Simulation summary

Within rev-vdW-DF2 on r2SCAN+rVV10 geometries, one H2 molecule in amorphous Zr2Al2O7 (at one cell's lowest site, centred 1.21 Å from the nearest atom of the undisturbed glass, closest contact H to Al 2.09 Å) (remark: not checked against measurements; a learned potential made the glass; bonds of the glass change; for the intact gas, which may also react with the glass) is found to have a solution energy (from the free gas, negative if bound) of 0.67 eV.
Within a mean-field microkinetic model on RPBE//rev-vdW-DF2 (worse than guessing on published processes), thermal ALD of NiSi on Ni/Si-terminated NiSi(010) (axes b < a < c) from NiCp(NO), then SiH2I2 (doses: 10 Pa for 2 s then 100 Pa for 10 s, with 5 s purges) (remark: this model missed its lab check; growth from the precursor alone may be false; the model has no sink for the precursor's carbon, so any that stays limits growth; some by-products' volatility is assumed; no growth of NiSi, with solid Si3N4 favoured; that may be false, as this functional puts deposition too far uphill) is found to have a net Ni growth per cycle (100 °C) of 0.00 atoms/nm², a net Si growth per cycle (100 °C) of 0.00 atoms/nm², a net Ni growth per cycle (200 °C) of 0.00 atoms/nm², a net Si growth per cycle (200 °C) of 0.00 atoms/nm², a net Ni growth per cycle (300 °C) of 0.0086 atoms/nm² and a net Si growth per cycle (300 °C) of 0.013 atoms/nm².
The band of the antisymmetric N-C stretch of CH3 bonded to N (mixed with the rock of CH3 bonded to N; the higher in wavenumber of 2 such; 4 modes per cell) at the reacting site after the step Ta(NMe2)5 → Ta(NMe2)4* + NMe2* on clean (0001) surface of ruthenium (1.0 nm² cell) was studied in PBEsol (remark: such values missed their lab check in r2SCAN+rVV10; another conformer than in r2SCAN+rVV10; the product may have lower forms), where its harmonic wavenumber (intensity-weighted mean) equals 1153 cm-1.
Within PBEsol ΔSCF on HSE06 geometries, an O atom (bonded to 2 Al at 1.75 to 1.77 Å with an angle of 110°; 4.8 Å into the amorphous Al2O3 from the interface) in a stack of amorphous Al2O3 with an amorphous HfO2 overlayer (remark: atoms' shifts narrowly missed their lab check; one small model of the interface) is found to have a core-level O 1s binding-energy shift (relative to the mean line inside the amorphous Al2O3) of -0.42 eV, an initial-state part of the O 1s shift (relative to the mean line inside the amorphous Al2O3) of -0.34 eV and a final-state (screening) part of the O 1s shift (relative to the mean line inside the amorphous Al2O3) of -0.08 eV.
gaseous TiCl2I (name: dichloroiodotitanium) was studied in binary-encounter-Bethe (BEB) theory on Hartree-Fock orbitals with an ωB97M-V threshold (remark: not checked against measurements; its ionization threshold is unsure), where its electron-impact ionization rate coefficient (Maxwellian electrons, kT = 2 eV) equals 3.8e-16 m³/s and its electron-impact ionization rate coefficient (Maxwellian electrons, kT = 3 eV) equals 3.3e-15 m³/s.
Within PBEsol ΔSCF on r2SCAN+rVV10 geometries, an O atom (bonded to C, and to Hf of the surface) of intact adsorbed HCOOH on fluorine-terminated m-HfO2(001) with a bridging F density of 7.6 nm⁻² (coverage 0.95 per nm²) (remark: not checked against measurements; one of several forms of this termination; the surface is metastable, as it has a lower form) is found to have a core-level O 1s binding-energy shift (relative to O bonded to C in gaseous HCOOH) of -0.28 eV.
Within RPBE on r2SCAN geometries, the point defect Mo_W in W (space group Pm-3n) (the lowest of the inequivalent sites) (remark: not checked against measurements) is found to have a solution energy (against bulk Mo) of 0.06 eV.
Within HSE06, the Li_Ga–Ti_Ga complex in beta-Ga2O3 (charge +1, spin 1, on the Ga site with 4 O at a mean 1.84 Å and the Ga site with 6 O at a mean 2.00 Å, about C1 symmetry, nucleus: Ti with 6 O at 1.75 to 2.21 Å, part of the defect, 4.55 Å from the atom with the most spin) (remark: transition-metal guests' couplings missed their lab check) is found to have an isotropic ⁴⁷Ti hyperfine coupling a of 0.01 MHz and an axial ⁴⁷Ti hyperfine coupling b (A∥ = a + 2b) of -0.06 MHz.
Within r2SCAN on HSE06 geometries, the point defect Ir_i in GaN (charge +2, spin 1/2, about Cs symmetry, nucleus: Ga with 4 N at 1.90 to 1.92 Å, 3.49 Å from the atom with the most spin) (remark: this charge is never the stable one) is found to have a quadrupole coupling eQVzz/h of ⁶⁹Ga of 25.0 MHz and a net spin on the atom (in its Voronoi cell) of 0.012 electrons.
gaseous Mo(acac)3 (name: tris(acetylacetonato)molybdenum) was studied in ωB97M-V without VV10//ωB97X-D3(BJ), where its dipole moment equals 0.03 D.
Within finite-field PBEsol, those unreacted O-H bonds that were held in place (2 per cell) around the step O-H* + SiMe3(NMe2) → O-SiMe2(NMe2)* + CH4 on amorphous SiO2 with 4.1 OH/nm² (1.5 nm² cell) (remark: not checked against measurements; one small patch, and a learned potential made the glass; the product may have lower forms; each bond is taken as a local mode) is found to have a summed infrared intensity of their stretches (after the step, field normal to the surface) of 13 km/mol.
An O atom (bonded to 3 Ga; 2.63 Å from the defect) at interstitial H (charge -1; as H on metal; nearest metals Ga at 1.5 Å, Zn at 2.1 Å, Ga at 2.7 Å, Zn at 2.9 Å and Ga at 3.1 Å) in amorphous GaZnO_x (Ga/Zn = 1/1) was studied in LAK on r2SCAN geometries (remark: such values missed their lab check; a learned potential made the glass; usually not the lowest form at this charge), where its quadrupole coupling C_Q of ¹⁷O equals 4.63 MHz.
adsorbed CH3CHNCH3 on θ-CuAl2(101) with mixed Al/Cu termination was studied in r2SCAN+rVV10//rev-vdW-DF2 (remark: the same calculation in rev-vdW-DF2 missed its lab check on binding energies), where its harmonic free energy of adsorption at 10 Pa (200 °C) equals -0.10 eV, its harmonic free energy of adsorption at 10 Pa (300 °C) equals 0.18 eV and its harmonic free energy of adsorption at 10 Pa (400 °C) equals 0.47 eV.
Within r2SCAN, a normal Si-N bond near the interface of a nitrided SiO2 layer on the polar faces of 4H-SiC (0.3 Å into the amorphous SiO2 from interface 1, the Si face, (0001), of 4H-SiC against nitrided SiO2, total charge 0, reaction: among the atoms of Si-N + HCl, a step that breaks Si-C and Cl-H and forms Si-Cl, Si-C and N-H) (remark: one path at one site in one model; the reactants have a lower arrangement; not checked against measurements) is found to have a reaction energy (final less initial state) of -1.56 eV.
Within HSE06 on r2SCAN+rVV10 geometries, perovskite BaZrO3 with 2 Ga for Zr and 1 O vacancy in 8 formula units (lowest arrangement found, stress-free, space group Amm2) (remark: not checked against measurements; its symmetry isn't settled) is found to have a calculated band gap of 4.3 eV.
a single tin atom on the (100) face of platinum was studied in r2SCAN+rVV10, where its distance to the nearest Pt atom (at its lowest site) equals 2.67 Å, its height above the clean surface's outermost atom (at its lowest site) equals 1.83 Å, its Bader charge (at its lowest site) equals 0.81 e and its magnitude of its Hirshfeld spin moment (at its lowest site) equals 0.00 μB.
Within HSE06, the point defect P_Si in ZrSiO4 (space group I4_1/amd) (charge -2, spin 1/2, about C1 symmetry, nucleus: O with 1 P at 1.66 Å and 2 Zr at 2.10 to 2.22 Å, 1.66 Å from the atom with the most spin) (remark: this charge is never the stable one) is found to have a principal ¹⁷O hyperfine value (smallest in size) of -40.3 MHz, a principal ¹⁷O hyperfine value (middle in size) of -41.5 MHz, a principal ¹⁷O hyperfine value (largest in size) of -86.1 MHz and a core-polarization part of the isotropic ¹⁷O hyperfine coupling of 10.9 MHz.
Ce-doped α-Ga2O3 (R-3c) with 6.25% of the Ga sites substituted (2.6×10²¹ cm⁻³) (periodic array of neutral dopants, at the undoped r2SCAN lattice, no spin-orbit coupling) was studied in r2SCAN (remark: not checked against measurements; one dopant per cell can't show mixed charge states; dopant states pin the Fermi level, so the carrier count is an estimate), where its number of free electrons per dopant equals 0.09.
Within HISS, vacant O site near the boundary between non-crystalline La2O3 and non-crystalline HfO2 (0.5 Å into the amorphous La2O3 from interface 1, at a site bonded to 1 Hf + 3 La) (remark: one site in one model; shallow levels aren't counted; a lower structure may be missing) is found to have a stable charge with the Fermi level at the VBM of amorphous La2O3 of 2 e and a stable charge with the Fermi level at the CBM of amorphous La2O3 of -2 e.
Within LAK on r2SCAN geometries, P-4m2 InAlP2 doped with 1.4×10^21 cm^-3 Se on P sites (6.25% substitution) (ordered alloy, periodic array of neutral dopants, at the undoped r2SCAN lattice, no spin-orbit coupling) (remark: not checked against measurements) is found to have a shift on doping of the lowest level into which the conduction band edge splits of -0.245 eV, a spectral weight of the lowest level into which the conduction band edge splits of 42 %, a shift on doping of the second-lowest level into which the conduction band edge splits of 0.061 eV and a spectral weight of the second-lowest level into which the conduction band edge splits of 50 %.
Within HSE06, vanadium (V, which isn't a vacancy) on Ti's site in rutile TiO2 (space group P42/mnm) (charge 0, spin 1/2, about C2v symmetry, nucleus: O with 3 Ti at 1.91 to 2.02 Å, 4.62 Å from the atom with the most spin, mean of 4 alike) (remark: its structure isn't quite that of the measured centre) is found to have a principal ¹⁷O hyperfine value (smallest in size) of -0.08 MHz, a principal ¹⁷O hyperfine value (middle in size) of -0.13 MHz, a principal ¹⁷O hyperfine value (largest in size) of -0.70 MHz and a core-polarization part of the isotropic ¹⁷O hyperfine coupling of 0.03 MHz.
a monolayer of NbOI2-type NbOClI (Cl and I on alternate bridges, with the metals paired across Cl) (relaxed from a polar start) was studied in HSE06 on r2SCAN+rVV10 geometries (remark: not checked against measurements), where its valence band maximum relative to the vacuum above (at Γ) equals -6.456 eV and its conduction band minimum relative to the vacuum above (at Y) equals -4.768 eV.
an extra O atom in amorphous W39Si23N38 (in one cell, at the most stable site, with nearby atoms Si 1.69, Si 1.70, W 2.31 Å away) was studied in r2SCAN (remark: a most stable site has a host atom moved to another place, and a lower one may have been missed; a learned potential made the glass), where its vibrational frequency of O in the fixed host (lowest of three modes) equals 379 cm⁻¹, its vibrational frequency of O in the fixed host (middle of three modes) equals 469 cm⁻¹ and its vibrational frequency of O in the fixed host (highest of three modes) equals 739 cm⁻¹.
Vacancy-assisted Zr migration in Mo2C (space group Pbcn) (on Mo's site, paired with a vacancy of Mo, axes a < c < b) was studied in RPBE on r2SCAN geometries (remark: the same calculation in r2SCAN missed its lab check), where its activation energy of diffusion at a fixed vacancy concentration equals 2.54 eV.
the gas-phase channel e⁻ + Ru(CO)4·C5H5N → Ru(CO)4⁺ + C5H5N + 2 e⁻ (py: pyridine) was studied in ωB97M-V//ωB97X-D3(BJ) (remark: not checked against measurements; far from the other functionals), where its thermochemical threshold energy at 0 K equals 8.17 eV.
Within PBEsol, a single Rh adatom at a B-type step on Rh(111) with In in every other edge site (remark: the same calculation in r2SCAN+rVV10 missed its lab check on barriers; the adatom is metastable, as it's lower once it enters or rearranges the surface; the added element's arrangement is assumed) is found to have a Ehrlich-Schwoebel barrier by exchange (descent saddle less terrace saddle) of 0.058 eV.
the gas-phase dissociative ionization e⁻ + ScCl2(NHtBu) → ScCl2 + NHtBu⁺ (rearranged) + 2 e⁻ was studied in ωB97M-V//ωB97X-D3(BJ) (remark: not checked against measurements; unsure, as CCSD(T) disagrees), where its thermochemical threshold energy at 0 K equals 9.04 eV.
An ordered monolayer of the alkyne C20H38 (R-C≡CH → RCC* + ½ H2, R = octadecyl) on (110) face of bare tantalum (5.21 molecules per nm², 2 per cell) was studied in rev-vdW-DF2 (remark: this kind of calculation missed its lab check; such changes were mostly too negative), where its change in work function on coating equals -0.94 eV.
An O atom (of a hydroxyl; neighbours Ga at 1.86 Å (which has 4 O), Ga at 1.90 Å (5 O); H at 0.983 Å; 0.98 Å from the defect) at interstitial H (charge +1; as a hydroxyl; nearest metals Ga at 2.4 Å, Ga at 2.6 Å, Ga at 2.6 Å, Ga at 2.8 Å and Ga at 3.4 Å) in amorphous GaZnO_x (Ga/Zn = 5/1) (1 eV broadening, energy scale calibrated to ZnO's measured peak) was studied in r2SCAN with a full core hole (remark: not checked against measurements; a learned potential made the glass; includes a lasting rearrangement of the glass), where its peak cross-section of the O K-edge absorption (the only peak) equals 1.51 Mb.
An ordered monolayer of the thiol C7H8S (R-SH → RS* + ½ H2, R = benzyl) on bare RuAl(110) surface (3.19 molecules per nm², 2 per cell) was studied in rev-vdW-DF2 (remark: this kind of calculation missed its lab check; r2SCAN+rVV10's magnetism here may be an artefact; such changes were mostly too negative; a ring has leant over, and binds through its carbons), where its change in work function on coating equals -1.37 eV.
The Si_Al–V_Al complex in AlN (charge -1, spin 1/2, about C1 symmetry, nucleus: N with 3 Al at 1.87 to 1.88 Å, with the most spin) was studied in r2SCAN on HSE06 geometries (remark: in a test radical the isotropic part was over 25% off the all-electron value), where its isotropic ¹⁴N hyperfine coupling a equals 50.0 MHz and its axial ¹⁴N hyperfine coupling b (A∥ = a + 2b) equals 35.4 MHz.
The point defect Ni_Mg in MgO (charge +1, spin 1/2, about D4h symmetry, nucleus: O with 1 Ni at 1.95 Å and 5 Mg at 2.11 to 2.31 Å, 1.95 Å from the atom with the most spin, mean of 4 alike) was studied in HSE06, where its isotropic ¹⁷O hyperfine coupling a equals -8.41 MHz, its axial ¹⁷O hyperfine coupling b (A∥ = a + 2b) equals 2.87 MHz, its quadrupole coupling eQVzz/h of ¹⁷O equals -5.67 MHz, its field-gradient asymmetry η equals 0.04, its net spin on the atom (in its Voronoi cell) equals -0.028 electrons and its net s spin on the atom (in its PAW sphere) equals 0.001 electrons.